According to DD-PBE0 on r2SCAN geometries, an extra Ag atom in amorphous sp²-bonded BN (charge +1, mean over cells) (remark: not checked against measurements; the glass is a bond-switching model) has a diffusion barrier for 10 Å of travel starting at the global-minimum site of 1.59 eV.
At the PBEsol on r2SCAN geometries level, amorphous Ge2As3Se5 with one added Mo atom (charge 0, mean over cells) (remark: not checked against measurements; a learned potential made the glass; charge or spin leaves the guest in some cells; an electronic state is unsure; the guest binds to a flaw of the glass in some cells; a lower path may be missing; a saddle is unconfirmed) shows a diffusion barrier for 10 Å of travel starting at the global-minimum site of 2.17 eV.